Computed values

Crystal	Symmetry	Functional	Result
TaRu<sub>5</sub>Si<sub>4</sub>	No. 123	GAM	elastic constant C<sub>33</sub> 456.3 GPa; elastic constant C<sub>44</sub> 143.0 GPa; ν<sub>H</sub> 0.286; longitudinal wave speed c<sub>L</sub> in a polycrystal 6.817 km/s; shear sound speed (polycrystalline) 3.729 km/s; elastic Debye temperature θ<sub>D</sub> 529.5 K
KYF<sub>4</sub>	No. 123	DFT (PBEsol)	minimum optical phonon frequency ω<sub>min</sub> at the Γ point (imaginary modes negative) 128.6 1/cm; ⟨ε<sub>∞</sub>⟩ 2.289; directionally averaged lattice thermal conductivity κ<sub>L</sub> at 300 K 4.748 W m-1 K-1; κ<sub>ph</sub>(300 K) perpendicular to the c axis 5.759 W m-1 K-1; κ<sub>L</sub>,c(300 K) 2.726 W m-1 K-1; direction-averaged lattice contribution to the thermal conductivity at 300 K with every element isotopically pure 4.754 W m-1 K-1